Calculated properties

formula	symmetry	system	method	E_form [eV/atom]
cubic Ga32As7P24Cl	P-43m, No. 215	-	r2SCAN	-0.47
Ti6Fe7Al16	Fm-3m	-	r2SCAN	-0.33
rhombohedral AgHgF3	R3c, No. 161	-	r2SCAN	-1.40
trigonal Ni3BeAlSi	P3m1, No. 156	-	r2SCAN	-0.53
trigonal CaCdAlSiAs	P3m1, No. 156	-	r2SCAN	-0.50
LiNbN2	I-42d	-	r2SCAN	-1.05
orthorhombic Ba2Pt	Pnma, No. 62	-	r2SCAN	-0.72
tetragonal Pt7ZnGa4	P4mm, No. 99	-	r2SCAN	-0.53
Cu2CdO4	I41/amd	-	r2SCAN	-0.80
NiAs-type IrSb	-	-	r2SCAN	-0.23
tetragonal BaSr2TiO5	I4/mcm, No. 140	spin polarisation off	r2SCAN	-3.22
1T-CrTe2	P-3m1, No. 164	-	r2SCAN+D4	-0.39